First-principles data

crystal; method; remark; smallest bond length between Si of the adsorbate and Rh of the surface [Å]; length of the Si–Si bond in the adsorbed state [Å]
Rh(211) with adsorbed SiSiSi; rev-vdW-DF2; an adsorbate's atoms are at most weakly bonded to each other; 2.34; 2.84